{"compound": "akimotoite (MgSiO3)", "system": "magnesium-site iron (FeMg), 1 in 8", "method": "TASK", "net spin magnetization integrated over the cell [Bohr magnetons]": 3.999, "max. atomic spin moment m_s [Bohr magnetons]": 3.689}